Calculations on amorphous In74Hf26 oxide with r2SCAN with HSE06's shift (remark: a learned potential made the glass) yield a n (λ = 633 nm) of 2.101.

With r2SCAN with HSE06's shift, we obtain for non-crystalline H20N11Si69 (density 2.355 g/cm³) (remark: a learned potential made the glass; this method failed a lab check: refractive index) a n (λ = 633 nm) of 3.724.